DFT-r2SCAN run on Sc4Rh3Cu in Im-3m, No. 229 finished: ρ_calc = 6.88 g/cm3, decomposition energy ΔEd (compound minus competing phases) = 19 meV atom⁻¹, crystal binding energy relative to isolated atoms = 5.39 eV/atom, total DOS at the Fermi energy = 0.50 per eV per atom
DFT-r2SCAN run on Y5Si3 in P6_3/mcm, No. 193 finished: ρ_calc = 4.43 g/cm3, decomposition energy ΔEd (compound minus competing phases) = -56 meV atom⁻¹, crystal binding energy relative to isolated atoms = 5.12 eV/atom, total DOS at the Fermi energy = 0.51 per eV per atom [expt.: density 4.56 g/cm³ (X-ray)]
DFT-r2SCAN run on Mg13In3 in Amm2, No. 38 finished: ρ_calc = 3.02 g/cm3, decomposition energy ΔEd (compound minus competing phases) = 37 meV atom⁻¹, crystal binding energy relative to isolated atoms = 1.89 eV/atom, total DOS at the Fermi energy = 0.34 per eV per atom
r2SCAN+rVV10 run on Hg2Au3In3Te8 in P-4, No. 81 finished: ρ_calc = 7.35 g/cm3, decomposition energy ΔEd (compound minus competing phases) = 52 meV atom⁻¹, crystal binding energy relative to isolated atoms = 2.78 eV/atom, total DOS at the Fermi energy = 0.00 per eV per atom
DFT-r2SCAN run on LiMnSiO4 in Cmcm, No. 63 finished: ρ_calc = 3.76 g/cm3, decomposition energy ΔEd (compound minus competing phases) = 43 meV atom⁻¹, crystal binding energy relative to isolated atoms = 5.50 eV/atom
r2SCAN+rVV10 run on Ba3Ta2O7 in I4/mmm, No. 139 finished: ρ_calc = 8.23 g/cm3, decomposition energy ΔEd (compound minus competing phases) = 20 meV atom⁻¹, crystal binding energy relative to isolated atoms = 6.77 eV/atom, total DOS at the Fermi energy = 0.23 per eV per atom
DFT-r2SCAN run on Mn3Fe3Ga2 in P-4m2, No. 115 finished: ρ_calc = 7.50 g/cm3, decomposition energy ΔEd (compound minus competing phases) = 47 meV atom⁻¹, crystal binding energy relative to isolated atoms = 3.77 eV/atom, total DOS at the Fermi energy = 0.48 per eV per atom
DFT-r2SCAN run on Hf24FeGe15 in Imm2, No. 44 finished: ρ_calc = 12.04 g/cm3, decomposition energy ΔEd (compound minus competing phases) = 30 meV atom⁻¹, crystal binding energy relative to isolated atoms = 6.09 eV/atom, total DOS at the Fermi energy = 0.60 per eV per atom
DFT-r2SCAN run on TbVO4 in I41/amd finished: ρ_calc = 5.65 g/cm3, decomposition energy ΔEd (compound minus competing phases) = -211 meV atom⁻¹
DFT-r2SCAN run on bismuth tungsten oxide in Aea2, No. 41 finished: ρ_calc = 9.23 g/cm3, decomposition energy ΔEd (compound minus competing phases) = -44 meV atom⁻¹, crystal binding energy relative to isolated atoms = 5.13 eV/atom [expt.: Bi2WO6 (Pca21): density 9.5 g/cm³]
DFT-r2SCAN run on SrCo7Pd24 in Pm-3m, No. 221 finished: ρ_calc = 10.73 g/cm3, decomposition energy ΔEd (compound minus competing phases) = 81 meV atom⁻¹, crystal binding energy relative to isolated atoms = 4.17 eV/atom, total DOS at the Fermi energy = 0.97 per eV per atom
DFT-r2SCAN run on tetragonal TlInTe2 in I4/mcm finished: ρ_calc = 7.26 g/cm3, crystal binding energy relative to isolated atoms = 2.43 eV/atom, total DOS at the Fermi energy = 0.199 per eV per atom